r²SCAN predicts that an atomically thin sheet of ordered Hf0.6Zr0.4S2 (+1.5% uniaxial strain along the shortest lattice vector) has an ionization potential of 6.75 eV.
PBEsol predicts that an atomically thin sheet of MoSe2 (same cell size and shape as MoS2) has an ionization potential of 5.20 eV.
PBEsol predicts that a sheet of Sb2SeTe2 (remark: doubtful) has an ionization potential of 4.94 eV.
rev-vdW-DF2 predicts that a sheet of Ge4S3Se (on the lattice of Sn4S3Se) has an ionization potential of 5.42 eV.
PBEsol predicts that an atomically thin sheet of HfSn3Se6S2 has an ionization potential of 6.08 eV.
HSE03 predicts that an atomically thin sheet of ordered In0.5Ga0.5Se (+0.8% uniaxial strain along the shortest lattice vector) (remark: doubtful) has an ionization potential of 6.23 eV.
PBE gives an atomically thin sheet of ordered In0.5Ga0.5S0.25Se0.75 (strained +1.5% along both in-plane axes) (remark: doubtful) an ionization potential of 5.88 eV.
PBEsol predicts that an atomically thin sheet of Sn3S4Se2 (remark: doubtful) has an ionization potential of 6.12 eV.
r²SCAN gives an atomically thin sheet of ordered Cd0.5Zn0.5Cl2 (strained +1% along both in-plane axes) an ionization potential of 8.31 eV.
HSE06@PBE predicts that an atomically thin sheet of Hf2ZrS2Se4 (uniaxial strain of +0.75% in the sheet plane, transverse to the shortest primitive vector) has an ionization potential of 6.27 eV.
PBE gives an atomically thin sheet of GaS an ionization potential of 6.22 eV.
PBE predicts that an atomically thin sheet of GeSb2Te4 (remark: doubtful) has an ionization potential of 5.13 eV.